Computed values

Within DFT-PBEsol, the band of the Hf-O stretch of O bonded to two Al and Hf (mixed with the Al-O stretch of O bonded to two Al and Hf; one mode per cell) at the reacting site after the step O-H* + HfBr4 → O-HfBr3* + HBr on hydroxylated α-Al2O3(0001) slab bearing 15.3 bridging OH per square nanometer of surface (supercell cross-section 1.4 nm²) (remark: not checked against measurements; the product may have lower forms; rough, from few k-points) is found to have an infrared intensity (per cell, summed over both in-plane directions) of 380 km/mol.
the transfer of one hydrogen atom from SiHCl3* to the surface, leaving SiCl3*, on CoSi(100) (Co/Si-terminated, 3.4 preadsorbed CO/nm²) (cell cross-section 1.17 nm^2) was studied in harmonic transition-state theory on optB88-vdW//rev-vdW-DF2 (remark: the same calculation in rev-vdW-DF2 missed its lab check on clean surfaces' barriers; an adsorbed state may be short-lived; an earlier saddle may be higher; may be too fast, as any rise to the separated fragments isn't counted), where its log10 of the forward rate constant in s⁻¹ (200 °C) equals 6.0, its log10 of the forward rate constant in s⁻¹ (300 °C) equals 7.1 and its log10 of the forward rate constant in s⁻¹ (400 °C) equals 7.9.
Within transition-state theory on PBEsol, an individual Pt adatom on a one-atom-thick Ru overlayer lattice-matched to its Pt(111) substrate (remark: not checked against measurements; the added element's arrangement is assumed) is found to have a rate per path of hopping in the easiest direction (25 °C) of 3900 s⁻¹, a rate per path of hopping in the easiest direction (100 °C) of 230000 s⁻¹, a rate per path of hopping in the easiest direction (250 °C) of 2.3e+07 s⁻¹ and a rate per path of hopping in the easiest direction (400 °C) of 3.1e+08 s⁻¹.
Al(CH3)3 adsorbed on Al-terminated γ-TiAl(110) precovered with 3.7 CH3CH(CH3)O per nm² (cell cross-section 1.37 nm^2) was studied in RPBE//rev-vdW-DF2 (remark: the search may have missed a lower arrangement of the layer; a rough estimate, and no saddle), where its energy to press the molecule through the layer, relative to the gas equals 2.13 eV.
The reaction Hf(CH3COO)4* → Hf vacancy + Hf(CH3COO)4(g) at a top Hf atom (originally bonded to 4 O and 3 Cl) on chlorinated monoclinic HfO2(-111) surface at a Cl coverage of 9.2 nm⁻² (1.31 nm^2 surface supercell) was studied in ωB97M-V//r2SCAN+rVV10 (remark: not checked against measurements; includes the strain of a crowded layer; may include a rearrangement of the surface), where its desorption energy of the etch product equals 4.06 eV.
Within PBEsol on HSE06 geometries, Hf_Zr–C_O in baddeleyite (ZrO2) (charge +3, spin 1/2, on the O site with 3 Zr at a mean 2.09 Å, about C1 symmetry, nucleus: O with 1 C at 1.38 Å and 2 Zr at 2.21 to 2.22 Å, 1.38 Å from the atom with the most spin) is found to have an isotropic ¹⁷O hyperfine coupling a of -4.11 MHz, an axial ¹⁷O hyperfine coupling b (A∥ = a + 2b) of -18.0 MHz, a quadrupole coupling eQVzz/h of ¹⁷O of -6.67 MHz and a net spin on the atom (in its Voronoi cell) of 0.111 electrons.
Within PBEsol on HSE06 geometries, N_O–Ga_In in bixbyite In2O3 (+2 charge state, spin-1/2, at the In site with 6 O neighbors at an average distance of 2.19 Å, near-C1 symmetry) is found to have a net spin on all the Ga atoms of 0.00 electrons, a net spin on all the In atoms of 0.03 electrons, a net spin on all the N atoms of 0.64 electrons and a net spin on all the O atoms of 0.32 electrons.
the reaction O3* → O2* + O* on Ir(111) precovered with 1.9 acac per nm² (1.61 nm² cell, acac: acetylacetonate) was studied in RPBE//rev-vdW-DF2 (remark: an adsorbed state may be short-lived; it may split as it lands; no saddle was found on the path), where its energy of the proposed path's top above the adsorbed reactant equals 0.00 eV.
Within ωB97M-V/C-PCM//B3LYP-D4, the aqueous cleavage of the Sc-N bond of Sc(OH)F(H2O)-NHSc(OH)2(H2O) (a cluster model of ScN) by H3PO4 (3 further explicit waters, etchant at 1 mol/L, a path on which the metal first binds the new group) (remark: this method missed its lab check; the metal has fewer neighbors than in many solids, so may react far more easily than its film; the metal may hold too few waters; ωB97M-V's barriers on metals are below measured ones; forms with a further bridge, which can be much lower, were left out) is found to have a Gibbs energy barrier at 25 °C (largest rise from the reactants or any minimum reached first, even off the path) of 55.3 kJ/mol and a log10 of the Eyring rate per bond in s⁻¹ (25 °C, 1 mol/L of etchant) of 3.1.
An O atom (bonded to 1 In and 2 Ga; 2.77 Å from the defect) at interstitial H (charge -1; as H on metal; nearest metals Ga at 1.5 Å, Ga at 2.2 Å, Ga at 2.6 Å, Ga at 3.2 Å and Ga at 3.3 Å) in non-crystalline In-Ga oxide of metal composition In:Ga = 1:5 was studied in DFT-r2SCAN (remark: not checked against measurements; a learned potential made the glass; usually not the lowest form at this charge; without the cell's charged background, about 0.2 eV higher per unit of positive charge; with the core hole its sign may differ), where its initial-state O 1s binding-energy shift (relative to its element's mean in the defect-free film) equals -0.40 eV and its initial-state O 1s binding-energy shift (relative to the same atom without the defect) equals 0.05 eV.
substitutional Mo on Ni sites at the (101) twin boundary of MnP-type NiSi (replacing Ni at the most compressed boundary site, coverage of one solute atom per 1.01 nm²) was studied in DFT-r2SCAN (remark: not checked against measurements), where its segregation energy from a substitutional site in bulk NiSi (negative if bound) equals 0.84 eV.
Within LAK on r2SCAN geometries, a Ga atom (bonded to 6 O; to 4 O without the defect; 3.70 Å from the defect) at interstitial H (charge -1; as H on metal; nearest metals Ga at 1.6 Å, Zn at 2.2 Å, Zn at 2.6 Å, Ga at 3.1 Å and Ga at 3.2 Å) in amorphous multicomponent oxide with In, Ga and Zn cations in a mole ratio of 1:2:1 (remark: such values missed their lab check; a learned potential made the glass; usually not the lowest form at this charge; includes a lasting rearrangement of the glass) is found to have a quadrupole coupling C_Q of ⁷¹Ga of -30.0 MHz.